DFT results

With r2SCAN+rVV10, we obtain for AlTe (R-3m) an average volume per atom of 31.4 A^3/atom.

With r2SCAN+U, we obtain for tetragonal F6 Fe1 Li1 Ni1 (P42nm) an average volume per atom of 10.9 A^3/atom.

With r2SCAN+rVV10, we obtain for monoclinic C11H12N6O3 (Cc) an average volume per atom of 9.1 A^3/atom.

Calculations on orthorhombic K3 Re1 S4 (Cmc21) with r2SCAN+rVV10 yield an average volume per atom of 27.6 A^3/atom.

With r2SCAN+U, we obtain for triclinic Ac2 Mg1 Mo1 O6 (P-1) an average volume per atom of 13.2 A^3/atom.

With r2SCAN+rVV10, we obtain for monoclinic Ca2 Cs3 S6 U1 (C2/m) an average volume per atom of 29.2 A^3/atom.

Calculations on Cs2WF6 (P-3m1) with r2SCAN+U yield an average volume per atom of 19.1 A^3/atom.

Calculations on orthorhombic Cs1 F6 Ir1 Rb2 (Pmmn) with DFT-r2SCAN yield an average volume per atom of 21.6 A^3/atom.

Calculations on trigonal Ba1 Br6 Hg1 Pa1 (P-31c) with r2SCAN+rVV10 yield an average volume per atom of 42.0 A^3/atom.

Calculations on triclinic Ag1 Cl8 Li2 Np1 (P-1) with r2SCAN+rVV10 yield an average volume per atom of 24.9 A^3/atom.

Calculations on monoclinic Ag2 Cl8 Na1 Pd1 (P2/m) with DFT-r2SCAN yield an average volume per atom of 23.6 A^3/atom.

With r2SCAN+U+rVV10, we obtain for CoMnO4 (C2/m) an average volume per atom of 10.2 A^3/atom.

Calculations on tetragonal Ca1 Cu1 Ge2 Ir1 (I-4m2) with DFT-r2SCAN yield an average volume per atom of 17.7 A^3/atom.

With DFT-r2SCAN, we obtain for VMo2Cr (P4/mmm) an average volume per atom of 13.9 A^3/atom.

Calculations on ZrCoNiSn (F-43m) with DFT-r2SCAN yield an average volume per atom of 15.5 A^3/atom.

Calculations on cubic ordered Mg0.75Hg0.25Po (P-43m) with r2SCAN+rVV10 yield an average volume per atom of 36.8 A^3/atom.